First-principles data

At the DFT-HSE06 level, monoclinic Ag$_2$Al$_2$SO$_3$ (C2, monoclinic) (remark: doubtful: the cell and its end members may not have kept one structure) shows an energy of mixing from AgAlS2 and AgAlO2 in the I-42d structure of -6.689 meV/atom.